Calculated properties

Crystal, Symmetry, System, Theory, Remark, Net moment [μB/atom], lab value
H6LiPbTi, "I-4m2, tetragonal", -, vdW-DF-cx, -, 0.1, -
C2Co3Fe3Pb2, "Pmmm, orthorhombic", -, DFT-LDA, -, 0.1, -
Cr2In2O7Tl2, "P-3m1, trigonal", -, r2SCAN meta-GGA, -, 0.2, -
KNi2O4Rb3, "Amm2, orthorhombic", (001) plane strained biaxially by +2.4%, WC, -, 0.4, -
Ag2F6Ni2O, "Fd-3m, cubic", -, PBE+U, -, 0.0, -
FeIr3, "Pm-3m, cubic", -, optB88-vdW, not the ground state, 0.8, -
Cs4F12IrPt, "P-3m1, trigonal", -, r2SCAN meta-GGA, -, 0.1, -
MnTe2Zn, "Cm, monoclinic", keeping the CdMnTe2 lattice, WC, -, 0.0, -
BaBi4CaMn2, "P4mm, tetragonal", -, WC, not the ground state, 1.0, -
FeNiO2, "C2/m, monoclinic", -, revPBE, -, 0.0, -
Cu3F7Na, "C2/c, monoclinic", (010) plane strained biaxially by -1.5%, DFT (PBE), doubtful, 0.1, -
B2Co3Lu, "P6/mmm, hexagonal", keeping the ScCo3B2 lattice, WC, -, 0.0, -
CoPtNiAl3, Amm2, -, SCAN, -, 0.3, -
Ba2FeO6Zr, "Fm-3m, cubic", -, DFT (PBEsol), -, 0.2, -
CdMnTe2, "P-3m1, trigonal", -, r2SCAN meta-GGA, -, 1.2, -
MnAl, Pm-3m, on the lattice of MnRh, DFT-LDA, -, 0.9, -
BrClV, "Cm, monoclinic", 1 GPa, PBE+D3(BJ), -, 0.0, -
Co2NiS2Sn2, "C2/m, monoclinic", -, DFT (PBE), -, 0.2, -
cubic monostrontium ruthenate, "Pm-3m, cubic", 2.5 GPa, DFT (PBE), -, 0.4, "SrRuO3 (GdFeO3-type orthorhombic perovskite, Pnma) at ambient pressure: saturation moment per atom = 0.32 μB (approximate)"
F4FeHg, "I4/mcm, tetragonal", -, r2SCAN meta-GGA, -, 0.0, -
AgCo2Ni, "P4mm, tetragonal", -, DFT (PBE), -, 1.0, -
LuO3V, "Imma, orthorhombic", -, DFT (PBEsol), -, 0.4, -
Cd2CoGa3Ho, "P-4m2, tetragonal", "(001)-plane biaxial strain: +3%, cell clamped out of plane", DFT (PBE), -, 0.5, -
InMn2Ni4Sb, "R-3m, rhombohedral", "(0001)-plane biaxial strain: +1%, cell clamped out of plane", DFT (PBE), -, 1.0, -
Ce2O6ScY, "P3m1, trigonal", 6 GPa, DFT (PBEsol), -, 0.2, -
ordered CrSe0.5Te0.5, "Pmn21, orthorhombic", "uniaxial [100] strain of +2.4%, laterally clamped", DFT (PBEsol), -, 0.0, -
MnNbAs2, P-3m1, -, DFT (PBEsol), -, 0.5, -
Co7Fe8Ni, "P4/mmm, tetragonal", -, WC, -, 2.2, -
C3CrNbTa, "I4mm, tetragonal", -, DFT (PBE), -, 0.3, -
C4Si3V, "P3m1, trigonal", -, vdW-DF2, -, 0.1, -
Ni3TeO6 (trinickel tellurate), "R3, rhombohedral", "AFM, alternating (10-10) planes", mBJ, -, 0.0, -
AlCoGeRu, "P4mm, tetragonal", -, DFT (PBE), -, 0.1, -